Formula & System & Theory & Result \\
\hline
second transition state in the aqueous cleavage of the Sn-O bond of SnF3-OSi(OH)3 (a cluster model of a silicate of Sn) by F⁻ & 3 further explicit waters, etchant at 1 mol/L, a path on which the metal first binds the new group; at this point: H transfer & ωB97M-V/SMD//B3LYP-D4 & Sn-O Wiberg bond order (bond to the leaving group) 0.39; intrinsic atomic orbital partial charge on the central tin atom 2.09 e; IAO partial charge of the leaving oxygen atom -0.96 e \\
the third intermediate in the aqueous cleavage of the Sn-O bond of Sn(CH3)(OH)2-OSn(OH)2CH3 (a cluster model of a tin-oxo resist) by HF2⁻ with NH4⁺ & 3 further explicit waters, etchant at 1 mol/L, its parts already together, a path on which the metal first binds the new group; at this point: with the bond whole and a new group other than water on the metal & ωB97M-V/SMD//B3LYP-D4 & Sn-O Wiberg bond order (bond to the leaving group) 0.38 \\
the first transition state in the aqueous cleavage of the Sn-O bond of Sn(OH)3-OSn(OH)3 (a cluster model of SnO2) by NH2OH (by its O) & 3 further explicit waters, etchant at 1 mol/L, a path on which the metal first binds the new group; at this point: Sn-O forms and H transfer & ωB97M-V/SMD//B3LYP-D4 & Sn-O Wiberg bond order (bond to the leaving group) 0.45; intrinsic atomic orbital partial charge on the central tin atom 1.96 e; IAO partial charge of the leaving oxygen atom -0.85 e; Wiberg bond index of the forming Sn–O bond 0.06 \\